{"compound": "BaIn2Ga2", "space_group": "I4/mmm", "method": "AM05", "heat of formation [eV/atom]": -0.46}
{"compound": "Sr2Pt2GaGe", "space_group": "P4mm", "method": "optB86b-vdW", "heat of formation [eV/atom]": -0.72}
{"compound": "double perovskite LiLa2TaO6", "method": "DFT-PBEsol", "heat of formation [eV/atom]": -3.19}
{"compound": "SnSiO4", "space_group": "P2221", "method": "r²SCAN+rVV10", "heat of formation [eV/atom]": -2.21}
{"compound": "Ge4As3P", "space_group": "I4mm", "method": "SevenNet-0 (machine-learned potential)", "heat of formation [eV/atom]": 0.01}
{"compound": "Pb2CdSnSe4", "space_group": "R-3m", "method": "AM05", "remark": "doubtful: it includes the strain energy of another functional's geometry", "heat of formation [eV/atom]": -0.53}
{"compound": "CsCaP", "space_group": "P-62m", "method": "DFT-PBEsol", "heat of formation [eV/atom]": -0.22}
{"compound": "CuAgGaBO4", "space_group": "I-4", "method": "r²SCAN+D4", "heat of formation [eV/atom]": -1.51}
{"compound": "BaY2Se3", "space_group": "P-3m1", "method": "DFT-HSE06", "heat of formation [eV/atom]": -2.06}
{"compound": "InGaAs2", "space_group": "Cm", "method": "r²SCAN+D4", "heat of formation [eV/atom]": -0.37}
{"compound": "Nb2Co2GaBi", "space_group": "I-42d", "method": "DFT-PBEsol", "heat of formation [eV/atom]": -0.23}
{"compound": "Ti4CuAlN2", "space_group": "P-6m2", "method": "DFT-PBEsol", "heat of formation [eV/atom]": -1.15}
{"compound": "B2ClBr5", "space_group": "Pm", "method": "AM05", "remark": "doubtful: it includes the strain energy of another functional's geometry", "heat of formation [eV/atom]": -0.62}
{"compound": "InAl4PAs4", "space_group": "Cm", "method": "optPBE-vdW", "remark": "doubtful: it includes the strain energy of another functional's geometry", "heat of formation [eV/atom]": -0.50}
{"compound": "SrMgSb", "space_group": "I4/mmm", "method": "DFT-r2SCAN", "heat of formation [eV/atom]": -0.88}
{"compound": "Ba10LaEu", "space_group": "I4/mmm", "method": "DFT-HSE06", "heat of formation [eV/atom]": 0.05}
{"compound": "KGaSnSeS3", "space_group": "P1", "method": "AM05", "remark": "doubtful: it includes the strain energy of another functional's geometry", "heat of formation [eV/atom]": -0.68}
{"compound": "FrLaO2", "space_group": "P63/mmc", "method": "DFT-HSE06", "heat of formation [eV/atom]": -2.54}
{"compound": "Hf5ZrAuSn", "space_group": "Pmm2", "method": "DFT (LDA)", "remark": "doubtful: it includes the strain energy of another functional's geometry", "heat of formation [eV/atom]": -0.33}
{"compound": "Pb2CoZnO2Se2", "space_group": "P3m1", "method": "DFT-HSE06", "remark": "not the ground state", "heat of formation [eV/atom]": -0.94}
{"compound": "Sc2AgGa3", "space_group": "Pmm2", "method": "vdW-DF3-opt1", "heat of formation [eV/atom]": -0.55}
{"compound": "Mo2S2SeTe", "space_group": "P3m1", "method": "DFT (LDA)", "heat of formation [eV/atom]": -0.56}
{"compound": "Pb3CdSnTe5", "space_group": "R3m", "method": "SG4", "heat of formation [eV/atom]": -0.32}
{"compound": "VHf2NbC4", "space_group": "Pmmm", "method": "mBEEF", "remark": "doubtful: it includes the strain energy of another functional's geometry", "heat of formation [eV/atom]": -0.71}